First-principles data

According to PBEsol, the (11-21) surface of TaIrB2 in P-6m2 has a surface energy σ of 2.16 J/m^2. According to r²SCAN+rVV10, the (11-1) surface of monoclinic OsSiTe in P2_1/c, No. 14 has a surface energy σ of 1.51 J/m^2.